Computed values

With harmonic transition-state theory on r2SCAN+rVV10//rev-vdW-DF2, we obtain for the reaction Ru(EtCp)2* → Ru(EtCp)* + (EtCp)* on Ru(10-15) (remark: the same calculation in rev-vdW-DF2 missed its lab check on barriers) a lg(k_fwd/s⁻¹) at 200 °C of 11.6, a lg(k_fwd/s⁻¹) at 300 °C of 11.8, a lg(k_fwd/s⁻¹) at 400 °C of 11.9, a log10 of the backward rate constant in site⁻¹ s⁻¹ at 300 °C and unit coverages of -8.2 and a log10 of the reaction probability per incident gas molecule at 300 °C of 0.0.

Calculations on SiF₄(a) → SiF₃(a) + F(a) on the Mo(111) facet with harmonic transition-state theory on RPBE//rev-vdW-DF2 (remark: DFT didn't follow the whole path; the reactant is unbound in this method, so this means little) yield a lg(k_fwd/s⁻¹) at 200 °C of 10.2, a lg(k_fwd/s⁻¹) at 300 °C of 10.6 and a lg(k_fwd/s⁻¹) at 400 °C of 10.8.

Calculations on the reaction CpH* → (Cp)* + H* on Rh(211) with harmonic transition-state theory on r2SCAN+rVV10//rev-vdW-DF2 (remark: the same calculation in rev-vdW-DF2 missed its lab check on barriers; the slab's lower magnetic state isn't used) yield a lg(k_fwd/s⁻¹) at 200 °C of 8.5, a lg(k_fwd/s⁻¹) at 300 °C of 9.3, a lg(k_fwd/s⁻¹) at 400 °C of 9.8, a log10 of the backward rate constant in site⁻¹ s⁻¹ at 300 °C and unit coverages of 4.7 and a log10 of the reaction probability per incident gas molecule at 300 °C of 0.0.